First-principles data

| Formula | System | Theory | Remark | E<sub>vac</sub> − E<sub>CBM</sub> [eV] |
|---|---|---|---|---|
| W<sub>3</sub>S<sub>5</sub>Se | two-dimensional (2D) nanosheet, +0.75% uniaxial strain along the shortest lattice vector | PBEsol | doubtful | 3.6 |
| Ge<sub>4</sub>NH<sub>4</sub>Cl | two-dimensional (2D) nanosheet | revPBE | doubtful | 3.1 |